First-principles data

Within transition-state theory on HSE06-D3(BJ)//r2SCAN+rVV10, the reaction [CH3O3S]* + MoO2Cl2 → Cl* + [CH3O3S]MoO2Cl at a full inhibitor layer of methanesulfonic acid (bound by MeSO3H + NH2* → CH3SO3* + NH3; 3.4 per nm²), less one molecule per cell, on amorphous Si3N4 with 4.3 NH2 and 4.3 NH per nm² (1.16 nm² cell, gas at 10 Pa) (remark: not checked against measurements; its edge-sharing tetrahedra may be unusually reactive; one patch of a glass that a learned potential made; the slab has a lower form; with estimated vibrations) is found to have a log10 of the forward rate constant from the adsorbed state (s⁻¹) at 400 °C of -4.9.

The reaction PH2(tBu) → C4H10P* + H* (by P-H scission, with the H going to the surface's O, opening one of the surface's Si-O bonds; PH2(tBu) = (tert-butyl)phosphine) on methyl-functionalized amorphous SiO2 (model of SiOCH) with 2.8 Si-CH3/nm² and 1.4 OH/nm² (in-plane cell area 1.45 nm², pressure of the gas 10 Pa) was studied in transition-state theory on ωB97M-V//r2SCAN+rVV10 (remark: r2SCAN+rVV10 missed its lab check on sticking probabilities; one patch of a glass that a learned potential made; the slab may have a lower form; with estimated vibrations), where its log10 of the forward rate constant from the adsorbed state (s⁻¹) at 250 °C equals -18.9.

Within transition-state theory on HSE06-D3(BJ)//r2SCAN+rVV10, the reaction O-H* + MoCl5 → O-MoCl4* + HCl at a full inhibitor layer of butyl(dimethylamino)dimethylsilane (bound by SiMe2(nBu)(NMe2) + H* → SiC6H15* + C2H7N; 2.7 per nm²) on amorphous Al2O3 with 7.2×10¹⁴ OH/cm² (in-plane cell area 1.11 nm², pressure of the gas 10 Pa) (remark: not checked against measurements; a higher saddle may lie on the way; from a constrained structure, not a true saddle; one patch of a glass that a learned potential made; the slab has a lower form; with estimated vibrations) is found to have a log10 of the forward rate constant from the adsorbed state (s⁻¹) at 400 °C of -13.4.

The reaction [C2H2N3]* + Hf(NMe2)4 → NMe2* + [C2H2N3]Hf(NMe2)3* (Hf(NMe2)4 = tetrakis(dimethylamido)hafnium) at a full inhibitor layer of 1,2,4-triazole (bound by triazole + OH* → C2H2N3* + H2O; 4.2 per nm²) on amorphous HfO2 with 6.7×10¹⁴ OH/cm² (in-plane cell area 1.19 nm², pressure of the gas 10 Pa) was studied in transition-state theory on ωB97M-V//r2SCAN+rVV10 (remark: not checked against measurements; an unconfirmed saddle; one patch of a glass that a learned potential made; with estimated vibrations), where its log10 of the forward rate constant from the adsorbed state (s⁻¹) at 250 °C equals 1.1.

The reaction [S]* + SiH2I2 → I* + [S]SiH2I* at a full inhibitor layer of butanethiol (bound by BuSH → C4H9* + S* + ½ H2; 2.7 per nm²) on bare W(110) (1.48 nm² cell, gas at 10 Pa) was studied in transition-state theory on rev-vdW-DF2//r2SCAN+rVV10 (remark: not checked against measurements; with estimated vibrations), where its log10 of the forward rate constant from the adsorbed state (s⁻¹) at 400 °C equals 8.5.

Within transition-state theory on optB88-vdW//r2SCAN+rVV10, the reaction [C4H7O]* + Hf(OtBu)4 → OtBu* + [C4H7O]Hf(OtBu)3* (Hf(OtBu)4 = tetrakis(tert-butoxo)hafnium) at a full inhibitor layer of butanal (bound by butanal → C4H7O* + ½ H2; 3.8 per nm²) on bare Ru(0001) slab (in-plane cell area 1.57 nm², pressure of the gas 10 Pa) (remark: not checked against measurements; from a constrained structure, not a true saddle; with estimated vibrations) is found to have a log10 of the forward rate constant from the adsorbed state (s⁻¹) at 250 °C of -21.3.